Calculated properties

| Formula | Space group | Case | Theory | Remark | Work function Φ [eV] |
|---|---|---|---|---|---|
| (110)-oriented MnMoTa₂ surface | P4/mmm, no. 123 | film thickness 11.0 Å | HSEsol | - | 4.77 |
| Au2Sn3 | R-3c | (11-20) surface, 10.9 Å film | r2SCAN | - | 4.35 |
| (11-20)-oriented CuAu surface | R-3m, no. 166 | film thickness 12.7 Å | MS1 | - | 4.68 |
| (10-10)-oriented In₃Pd₂PtY₃ surface | P-62m, no. 189 | film thickness 6.6 Å | r2SCAN | - | 3.15 |
| Mg2Sc3Pd4 | - | (0001) film, about 9 Å thick (on the ordered crystal's own axes), with Zr for the outermost Sc | HSE06 | - | 2.71 |
| Sc₆SiSe₅ | - | (010) thin film, film thickness ~12 Å, {110}-oriented with respect to the parent cubic axes, Fe in place of the outermost Sc | PBEsol | - | 4.83 |
| (010)-oriented Cu₇Co surface | P2₁/m, no. 11 | film thickness 5.0 Å | r2SCAN | doubtful: the cell isn't fully relaxed | 4.41 |
| (100)-oriented Ga₂Co₅Mn surface | I4/mmm, no. 139 | film thickness 10.0 Å | HSE06 | doubtful | 4.32 |
| (100)-oriented IrRuBaAs₂ surface | I-4m2, no. 119 | film thickness 6.1 Å | r2SCAN | - | 3.87 |
| Zr2CoSi2 | C2/m | (001) surface, 8.2 Å film | WC | - | 3.06 |
| In5N3As2 | R-3m | (11-20) surface, 5.2 Å film | PBEsol | - | 4.12 |
| PtAg8 | I4/mmm | (001) surface, 4.0 Å film | HSE06 | doubtful | 4.51 |
| WTaAs3 | C2/m | (100) surface, 22.1 Å film | r²SCAN+SOC | - | 4.94 |
| Ag₂Au₈Sc | - | (100) thin film, slab thickness of about 14 Å, indexed in the ordered cell, Ag atoms nearest the surface replaced with Zn | r2SCAN | - | 4.37 |
| (11-20)-oriented RhBa₂ surface | P-3m1, no. 164 | film thickness 8.8 Å | BEEF-vdW | - | 2.52 |
| (110)-oriented CuMoTi₂ surface | P4/mmm, no. 123 | film thickness 4.5 Å | HSE06 | - | 4.21 |
| (11-20)-oriented ZnPdSr₂ surface | R3m, no. 160 | film thickness 8.8 Å | r²SCAN+SOC | - | 2.84 |
| TaHf₃Se₈ | - | atomically thin sheet | PBEsol | - | 5.02 |
| (11-20)-oriented Cu₃Ni₄Co surface | P3m1, no. 156 | film thickness 3.7 Å | r2SCAN | - | 4.40 |
| (110)-oriented GaAu₂Zr surface | Fm-3m, no. 225 | film thickness 7.0 Å | PBEsol+SOC | - | 4.49 |
| NiSi (nickel monosilicide) | - | (001) thin film, ca. 8 Å thick, outermost nickel exchanged for platinum | HSE06 | - | 4.81 |
| (10-10)-oriented delafossite copper(I) gallium oxide surface | R-3m, no. 166 | film thickness 6.9 Å | PBEsol | - | 5.65 |
| InZn₃ | - | (001) thin film, ca. 8 Å thick, outermost indium exchanged for aluminum | r2SCAN | - | 4.15 |
| Ti4InGa | C2/m | (110) surface, 11.4 Å film | PBEsol | - | 3.33 |
| (101)-oriented Ni₄Ir surface | I4/m, no. 87 | film thickness 9.0 Å | LDA | doubtful | 4.90 |
| MnTaTe₂ | P2₁/c, no. 14 | atomically thin sheet, layer number N = 1 | rVV10 | - | 4.42 |
| Ta₂ZrHfSi₂ | - | (100) thin film, ca. 8 Å thick, outermost tantalum exchanged for molybdenum | HSE06 | doubtful | 4.24 |
| (110)-oriented AlWTaTi surface | P4mm, no. 99 | film thickness 4.6 Å | PBEsol | - | 4.89 |
| (001)-oriented Ag₂Au₈Cr surface | P-1, no. 2 | film thickness 7.6 Å | HSE06 | not the ground state | 4.66 |
| (110)-oriented Ni₄PtFeMn₄ surface | P4mm, no. 99 | film thickness 8.2 Å | PBEsol | - | 4.76 |
| Ca2Pd2Ge | C2/c | (100) surface, 9.4 Å film | r²SCAN+SOC | - | 2.95 |
| (100)-oriented Sc₅SeS₅ surface | C2/m, no. 12 | film thickness 16.4 Å | v2-sregTM | - | 3.53 |